According to DFT (PBEsol), Fe6C3N2 (No. 166) has a volume of 8.9 Å^3/atom.